A Si dangling bond (backed by two Si and one Ge, a model of the Pb1 centre) near the interface of SiO2 on Si0.75Ge0.25(001) strained to Si (1.0 Å into the Si0.75Ge0.25 from interface 1, total charge +1, reaction: Si-H + H in a bond of the channel → bare Si + H2) was studied in HISS (remark: one path at one site in one model; the H2 is bound to the site; the reactants have a lower arrangement; the same calculation in HSE06 missed its lab check), where its energy of the initial structure minus the summed energies of a lone neutral dangling bond, a gas-phase H2 molecule and a hole at the Si0.75Ge0.25 VB maximum equals -0.08 eV.
a Si₂Ge≡Si• centre near the HfO2/SiO2/Si0.75Ge0.25(001) interface, Si0.75Ge0.25 pseudomorphically strained to Si (0.4 Å into the Si0.75Ge0.25 from interface 1, the upper (001) face of Si0.75Ge0.25 against SiO2, total charge +1, reaction: Si-H + H on an anion → bare Si + H2) was studied in HISS (remark: one path at one site in one model; the reactants have a lower arrangement; the same calculation in HSE06 missed its lab check), where its energy of the initial structure minus the summed energies of a lone neutral dangling bond, a gas-phase H2 molecule and a hole at the Si0.75Ge0.25 VB maximum equals -0.42 eV.